Computed values

Ti2NbRu3 (P4/mmm) was studied in r²SCAN, where its volume equals 14.8 Å³/atom.